First-principles data

| formula | space group | theory | result |
|---|---|---|---|
| Pt7InB2 | C222 | r2SCAN meta-GGA | interband ε2 (3 eV) 14; interband ε2 (5 eV) 8.0 |
| CaRhZn4 | F-43m | r2SCAN meta-GGA | interband ε2 (3 eV) 11; interband ε2 (5 eV) 9.4 |
| WIr2Pt4 | C2/m | r2SCAN meta-GGA | interband ε2 (3 eV) 23; interband ε2 (5 eV) 7.4 |
| La3CuO | Pnma | r2SCAN meta-GGA | interband ε2 (3 eV) 5.0; interband ε2 (5 eV) 5.0 |
| Pd3SnTe | Pmmn | r2SCAN+rVV10 | interband ε2 (3 eV) 7.9; interband ε2 (5 eV) 7.6 |
| MgZr4In | Cmmm | r2SCAN meta-GGA | interband ε2 (3 eV) 14; interband ε2 (5 eV) 8.4 |
| BaZn2SnGe | I4mm | r2SCAN meta-GGA | interband ε2 (3 eV) 17; interband ε2 (5 eV) 6.0 |
| HfTaNb14 | Cmmm | r2SCAN meta-GGA | interband ε2 (3 eV) 18; interband ε2 (5 eV) 19 |
| Sc2Zn3Al | P63/mmc | r2SCAN meta-GGA | interband ε2 (3 eV) 9.0; interband ε2 (5 eV) 13 |
| Ni2Cu8Zn | C2/m | r2SCAN meta-GGA | interband ε2 (3 eV) 9.0; interband ε2 (5 eV) 7.9 |
| ScZrSnC | P-3m1 | r2SCAN meta-GGA | interband ε2 (3 eV) 12; interband ε2 (5 eV) 9.5 |
| Hf3Ru3SiP2 | P-62m | r2SCAN meta-GGA | interband ε2 (0.5 eV) 32; interband ε2 (0.75 eV) 23; interband ε2 (1 eV) 16; interband ε2 (1.25 eV) 20; interband ε2 (1.5 eV) 21; interband ε2 (2 eV) 20 |
| Sc2C (discandium carbide) | P-31m | r2SCAN meta-GGA | interband ε2 (0.5 eV) 34; interband ε2 (0.75 eV) 21; interband ε2 (1 eV) 13; interband ε2 (1.25 eV) 12; interband ε2 (1.5 eV) 15; interband ε2 (2 eV) 14 |
| MgHfZr6 | P4/mmm | r2SCAN meta-GGA | interband ε2 (3 eV) 14; interband ε2 (5 eV) 7.2 |
| SrNiPdSn2 | I-4m2 | r2SCAN meta-GGA | interband ε2 (0.5 eV) 38; interband ε2 (0.75 eV) 21; interband ε2 (1 eV) 14; interband ε2 (1.25 eV) 11; interband ε2 (1.5 eV) 9.8; interband ε2 (2 eV) 11 |
| ScTi2N3 | Immm | r2SCAN meta-GGA | interband ε2 (3 eV) 2.7; interband ε2 (5 eV) 8.3 |